the aqueous cleavage of the Si-Sb bond of SiH2(OH)-SbH2 (a cluster model of antimony-doped silicon) by acid hydrolysis with H3O⁺, 3 further explicit waters, etchant at 1 mol/L, associative path | LC-ωPBE-D3(BJ)/SMD//B3LYP-D4 (remark: this method missed its lab check; no saddle was found, so a constrained structure stands in for it; probably too high, as the hydronium must stay beside the bond) | Gibbs energy of the second transition state relative to the separated reactants (Si-O forms, 25 °C): 86.8 kJ/mol
the aqueous cleavage of the Si-N bond of Si(NH2)2(OH)-NHSiH3 (a cluster model of silicon nitride) by HF, 2 further explicit waters, etchant at 1 mol/L, associative path | r²SCAN-D4/SMD//B3LYP-D4 (remark: this method missed its lab check; in ωB97M-V/SMD it lies below a neighboring minimum, so is no barrier from that side) | Gibbs energy of the second transition state relative to the separated reactants (H transfer, 25 °C): -15.0 kJ/mol | Gibbs energy of the third transition state relative to the separated reactants (H transfer, 25 °C): -21.6 kJ/mol | Gibbs energy of the fifth transition state relative to the separated reactants (H transfer, 25 °C): -35.4 kJ/mol
B–O bond scission via acidic hydrolysis with H3O⁺(aq) in the B(OH)2–OSi(OH)3 cluster model of borosilicate glass, extra explicit waters: 4, etchant: 1 M, mechanism: associative | ωB97M-V/SMD//B3LYP-D4 (remark: this method missed its lab check; in ωB97M-V/SMD it lies below a neighboring minimum, so is no barrier from that side; probably too high, as the hydronium must stay beside the bond) | Gibbs energy of the second transition state relative to the separated reactants (H transfer, 25 °C): 60.6 kJ/mol
wet-etch step in which HF and H3O⁺ in water jointly break the Ge-O bond of the SiGe cluster model GeH(SiH3)2-OH, 3 extra explicit H2O, [preassociated etchant] = 1 M, associative mechanism | LC-ωPBE-D3(BJ)/SMD//B3LYP-D4 (remark: this method missed its lab check; no saddle was found, so a constrained structure stands in for it) | Gibbs energy of the second transition state relative to the separated reactants (Ge-O breaks, 25 °C): 14.7 kJ/mol
the aqueous cleavage of the Ge-O bond of Ge(OH)3-OGe(OH)3 (a cluster model of GeO2) by water, 2 further explicit waters, in pure water, associative path | PBE0-D3(BJ)/SMD//B3LYP-D4 (remark: this method missed its lab check; in ωB97M-V/SMD it lies below a neighboring minimum, so is no barrier from that side) | Gibbs energy of the second transition state relative to the separated reactants (2 H transfers, 25 °C): 48.8 kJ/mol | Gibbs energy of the third transition state relative to the separated reactants (Ge-O breaks and 2 H transfers, 25 °C): 53.5 kJ/mol
HF-induced scission of the Si–O linkage of Si(OH)3-OH in the aqueous phase, extra explicit waters: 6, etchant: 1 M, mechanism: associative | PBE0-D3(BJ)/SMD//B3LYP-D4 (remark: this method missed its lab check; in ωB97M-V/SMD it lies below a neighboring minimum, so is no barrier from that side) | Gibbs energy of the second transition state relative to the separated reactants (H transfer, 25 °C): 32.7 kJ/mol
wet-etch step in which HF and H3O⁺ in water jointly break the In-O bond of the In2O3 cluster model In(OH)2(H2O)-OIn(OH)2(H2O), 3 extra explicit H2O, [preassociated etchant] = 1 M, via initial coordination of the entering group to the metal | LC-ωPBE-D3(BJ)/SMD//B3LYP-D4 (remark: this method missed its lab check; includes the metal's uptake of water; the metal may hold too few waters; forms with a further bridge, which can be much lower, were left out) | Gibbs energy of the second transition state relative to the separated reactants (2 H transfers, 25 °C): -98.3 kJ/mol | Gibbs energy of the second intermediate relative to the separated reactants (with the bond whole and a new group other than water on the metal, 25 °C): -97.2 kJ/mol | Gibbs energy of the third transition state relative to the separated reactants (In-O breaks, 25 °C): -96.4 kJ/mol | Gibbs energy of the product complex relative to the separated reactants (25 °C): -116.3 kJ/mol
the aqueous cleavage of the Si-Ge bond of SiH3-GeH3 (a cluster model of SiGe) by OH⁻ with N(CH3)4⁺, 3 further explicit waters, etchant at 1 mol/L, its parts already together, associative path | ωB97M-V/SMD//B3LYP-D4 (remark: this method missed its lab check; no saddle was found, so a constrained structure stands in for it; in ωB97M-V/SMD it lies below a neighboring minimum, so is no barrier from that side) | Gibbs energy of the second transition state relative to the separated reactants (Si-Ge breaks, 25 °C): 11.0 kJ/mol
cleavage of the Zr–O bond by aqueous HF2⁻ in the ZrF3-OZr(OH)3 cluster model of ZrO2, 3 additional explicit H₂O, etchant at 1 mol L⁻¹, path starting with binding of the new group at the metal center | PBE0-D3(BJ)/SMD//B3LYP-D4 (remark: this method missed its lab check; includes the metal's uptake of water; the metal may hold too few waters; forms with a further bridge, which can be much lower, were left out) | Gibbs energy of the second transition state relative to the separated reactants (Zr-F forms and Zr-O breaks, 25 °C): -70.1 kJ/mol